| Compound | Symmetry | System | Theory | Remark | Result | observed |
|---|---|---|---|---|---|---|
| TaZrMo4 | No. 216 | keeping the HfZrMo4 lattice | r2SCAN meta-GGA | - | softest optical mode frequency at q = 0 (negative if unstable) 123.0 cm-1 | - |
| ordered AlP0.25As0.75 | No. 160 | (0001) in-plane biaxial strain of -1% | MS-PBEl | - | volume 22 Å³ per atom | - |
| SrLaIr | No. 63 | - | DFT (PBEsol) | - | Debye temperature derived from elastic moduli 150.4 K | - |
| Sr4Zn3HgAs4 | P1 | - | DFT (PBEsol) | - | formation energy per atom -0.8 eV atom⁻¹ | - |
| Zn3InGaSe6 | No. 160 | - | GAM | doubtful: the cells may differ in a second way, such as a distortion that only some of them made, so their differences needn't come from the stated change | computed band gap 0.0 eV | - |
| Cs2Rb2BeAsP | No. 160 | (0001) in-plane biaxial strain of +0.75% | DD-r²SCANH | - | computed band gap 2.1 eV | - |
| RhPtZnIn | Pmmm | - | DFT (PBEsol) | - | volume 15 Å³ per atom | - |
| V2Ir3Ga | P4/mmm | - | DFT (PBEsol) | - | volume 14 Å³ per atom | - |
| Ba3SrNb2O9 | No. 164 | (10-10) in-plane biaxial strain of -1.5% | DFT-LDA | - | computed direct gap Eg,dir 3.050 eV | - |
| Ti2MoZn3 | No. 123 | - | DFT (PBEsol) | doubtful | resistivity ρ at 300 K 28 μΩ·cm | - |
| La4Al3GaO12 | P-1 | - | B3LYP | - | computed band gap 6.0 eV | - |
| TiTa2Mo | F-43m | - | rSCAN | - | electronic density of states near the Fermi level (within about 0.2 eV) 1.441 states/eV per atom; average Fermi velocity 4.712 10⁵ m/s | - |
| TiCu2 | No. 63 | - | r2SCAN meta-GGA | - | formation energy per atom -0.1 eV atom⁻¹ | - |
| ZrSnO4 | No. 65 | 4 GPa | HISS | - | volume 12 Å³ per atom | - |
| B8 BaO | - | P63/mmc symmetry prior to optimization | rigid-ion Morse (force field) | - | volume 21 Å³ per atom | - |
| MnNi4 | No. 87 | - | HSE06 hybrid DFT | doubtful: it relaxed to a cell whose proportions differ from the given one's by over 8% | net magnetization 1.4 μ_B/atom | Ni0.8Mn0.2 (alloy): saturation moment per atom = 0.43 μB (96 K, at elevated temperature, not extrapolated to 0 K, magnetization) |